Calculated properties

- boron carbide [Cm, no. 8], point defect Cl_C, site 2a, first coordination shell 4 × B, average site–B distance 1.56 Å: r2SCAN meta-GGA closest chlorine–boron distance, charge state 0 1.85 Å, off-centre displacement of the Cl atom at charge 0 0.24 Å, closest chlorine–boron distance, charge state -2 1.85 Å, off-centre displacement of the Cl atom at charge -2 0.24 Å
- c-boron nitride, point defect Cl_i: r2SCAN meta-GGA closest chlorine–boron distance, charge state +1 1.59 Å, closest chlorine–boron distance, charge state 0 1.55 Å, closest chlorine–boron distance, charge state -1 1.61 Å
- cubic BAs [F-43m], interstitial Cl: HSE06 hybrid DFT closest chlorine–boron distance, charge state +1 1.72 Å, closest chlorine–boron distance, charge state 0 1.80 Å, closest chlorine–boron distance, charge state -1 1.79 Å